Simulation summary

TiW6Re3 [P4/nmm] by r2SCAN → magnetization M 0.0 μB per atom
Sr₂Dy₂CuAuTe₃Se₃ [P2₁/m, no. 11] by r2SCAN+rVV10 (remark: 4f moments left out) → magnetization M 0.0 μB per atom
ZnGe4Te5 [P3m1] by HSEsol → magnetization M 0.0 μB per atom
CaTaNF₄ [C2/c, no. 15] by r2SCANh → magnetization M 0.0 μB per atom
TiRuO₄ [Cmmm, no. 65] by SCAN → magnetization M 0.0 μB per atom
Sc5N4H [I4/m] by r2SCAN → magnetization M 0.0 μB per atom
Cu₂MgO₄ [Pbcm, no. 57] by r2SCAN → magnetization M 0.0 μB per atom
V₂W [Fd3̄m, no. 227] by r2SCAN → magnetization M 0.0 μB per atom